According to HSE, a (100)-oriented surface of Al1 Fe1 Ni4 in C2/m, monoclinic (11.4-Å-thick slab) has a computed band gap of 0.0 eV.

According to r²SCAN, Al5 Sn1 Sr5 in P-6m2, hexagonal (remark: doubtful) has a density of states within about 0.4 eV of the Fermi level of 0.352 states/eV per atom.

At the HSE level, palladium incorporated on the platinum sublattice (Pd<sub>Pt</sub>) (site 2 of 2) in Mg1 Pt4 Sc1 Si2 in Amm2, orthorhombic (1-in-12 replacement) shows a substitution energy of 0.3 eV.

At the GGA-PBEsol level, the (100) surface of Ca4Pd2N in I4/mmm (4.7 Å film) shows a surface energy of 0.6 J/m2.

At the r²SCAN level, germanium incorporated on the copper sublattice (Ge<sub>Cu</sub>) in Au3 Cu1 in Pm-3m, cubic (1-in-8 replacement) shows a density of states within about 0.4 eV of the Fermi level of 0.309 states/eV per atom.

At the r²SCAN level, As3 Be2 P1 Sn2 in C2, monoclinic shows a volume of 22 Å³/atom.

According to r²SCAN, silicon incorporated on the indium sublattice (Si<sub>In</sub>) in Ag1 Ca1 In1 Y1 in F-43m, cubic (1-in-8 replacement) has a substitution energy of -0.2 eV.

According to HISS, a (010)-oriented surface of ordered Cd<sub>0.75</sub>Hg<sub>0.25</sub>O in Pmn2<sub>1</sub>, orthorhombic (12.7-Å-thick slab) has an electron affinity of 5.4 eV.

At the GGA-PBEsol level, a neutral gold monovacancy (V<sub>Au</sub>) in Au4 Bi1 Pd3 in I4/mmm, tetragonal (32-atom supercell) shows a density of states within about 0.4 eV of the Fermi level of 0.516 states/eV per atom.

At the HSE level, neutral antisite titanium on the rhodium sublattice (Ti<sub>Rh</sub>) (site 1 of 2) in Al2 Cu1 Fe1 Rh2 Ti2 in P-4m2, tetragonal (32-atom supercell) shows a density of states within about 0.4 eV of the Fermi level of 0.274 states/eV per atom, a spin polarisation near the Fermi level of -5.55 %, a net spin moment of the cell of 3.975 μB and a largest spin moment on one atom of 1.549 μB.

According to GGA-PBEsol, selenium incorporated on the phosphorus sublattice (Se<sub>P</sub>) in Al1 Cr6 P1 in Pm-3, cubic (1-in-4 replacement) has a substitution energy of 2.0 eV.

According to r2SCAN+rVV10, a neutral germanium monovacancy (V<sub>Ge</sub>) (site 1 of 2) in Ge2 O8 Sc1 Ta1 in I-4m2, tetragonal (24-site supercell, all Δμ = 0 relative to the elemental phases) has a formation energy of 11.4 eV.

At the DFT-LDA level, a (100)-oriented surface of Ag1 Cu2 Ni1 in I4/mmm, tetragonal (9.3-Å-thick slab) (remark: doubtful: it includes the strain energy of another functional's geometry) shows a surface energy of 1.9 J/m2.

At the AM05 level, tungsten incorporated on the vanadium sublattice (W<sub>V</sub>) in Co1 V3 in Pm-3n, cubic (1-in-24 replacement) (remark: doubtful: it includes the strain energy of another functional's geometry) shows a substitution energy of 0.5 eV.

According to v2-sregTM, a (0001) film of Ir2In3 (about 11 Å thick, with Cd for the outermost In) has a density of states within about 0.2 eV of the Fermi level of 0.455 states/eV per atom.

According to r2SCAN+D3(BJ), Zr substituting for Ti in TiMoGe4 in C2/m (1 in 6) has a density of states within about 0.4 eV of the Fermi level of 0.355 states/eV per atom.

According to HISS, the (110) surface of B2PAs in I-42d (8.2 Å film) (remark: doubtful: it includes the strain energy of another functional's geometry) has a surface energy of 2.0 J/m2.

At the rev-vdW-DF2 level, neutral antisite sulfur on the selenium sublattice (S<sub>Se</sub>) (site 3 of 3) in Pt3 S2 Se3 Te1 in Cm, monoclinic (27-atom supercell) shows a density of states within about 0.4 eV of the Fermi level of 0.224 states/eV per atom.

At the GGA-PBEsol level, a (11-20)-oriented surface of Cs1 Lu1 Te2 in P6<sub>3</sub>/mmc, hexagonal (11.0-Å-thick slab) shows an ionization energy of 4.0 eV.

At the r2SCAN-L level, a neutral Al vacancy (site 1 of 2) in InAlO3 in R3 (40-atom cell) shows a computed widest gap near the Fermi level of 2.338 eV and a computed gap between filled and empty levels of 0.000 eV.

According to GGA-PBEsol, a (110)-oriented surface of Mo1 Zr5 in P4/mmm, tetragonal (7.0-Å-thick slab) has a work function of 4.2 eV.

According to HISS, a film with its surfaces parallel to the (11-20) planes of Ag5 Al1 (slab thickness ca. 9 Å, Miller indices {110} in the underlying cubic lattice, Pd substitution at the outermost Ag positions) has a density of states within about 0.2 eV of the Fermi level of 0.283 states/eV per atom.

According to GGA-PBEsol, the (110) surface of BaMg3La2 in P4/mmm (11.3 Å film) has a surface energy of 0.7 J/m2.

At the optB86b-vdW level, Si substituting for Sb (site 1 of 3) in In2Al2PSb3 in Pm (1 in 12) (remark: doubtful: it includes the strain energy of another functional's geometry) shows a substitution energy of 0.5 eV.